Ni$_{2}$CoFeMn [Pm] (1/1 superlattice) was studied in PBE, where its average bond length from Fe to its 12 closest atoms equals 2.542 Å and its average bond length from Mn to its 12 closest atoms equals 2.564 Å.